Calculated properties

Compound, Symmetry, Case, Functional, Remark, Result
MnPO4, Cmcm, "+2% biaxial strain in the (001) plane, other dimensions held", GGA-PBEsol, doubtful: it includes the strain energy of another functional's geometry, energy relative to the unstrained cell 9.869 meV/atom
Cs2PbSnBr6, P4/mmm, +2.4% uniaxial strain along [100], GGA-PBE, -, "energy relative to the unstrained cell 2.738 meV/atom; uniaxial stress, positive in tension 0.861 GPa"
Cd8Se3Te5, Pm, "-3.6% uniaxial strain along [010], other dimensions held", GGA-PBE, -, "energy relative to the unstrained cell 8.656 meV/atom; uniaxial stress, positive in tension -2.330 GPa"
Ge5Si5Ta2W3, No. 8, -1.2% uniaxial deformation along [010], PET-OMAD-S (machine-learned potential), -, "energy relative to the unstrained cell 2.293 meV/atom; uniaxial stress, positive in tension -4.368 GPa"
yttrium scandate, No. 194, +1.6% uniaxial deformation along [1-100], MACE-MPA-0 (machine-learned potential), -, "energy relative to the unstrained cell 1.659 meV/atom; uniaxial stress, positive in tension 2.429 GPa"
Mg2O3Zn, No. 164, "(0001) biaxial strain, ε = +1%", rigid-ion Morse (force field), -, "energy relative to the unstrained cell 1.804 meV/atom; mean in-plane stress, positive in tension 2.533 GPa"
GeSi7, R3, +2.4% biaxial strain in the (0001) plane, PET-OMat-S (machine-learned potential), -, "energy relative to the unstrained cell 10.47 meV/atom; mean in-plane stress, positive in tension 3.546 GPa"
Sn6S5Se, Amm2, -2% biaxial strain in the (001) plane, DFT-LDA, -, "energy relative to the unstrained cell 8.742 meV/atom; mean in-plane stress, positive in tension -3.054 GPa"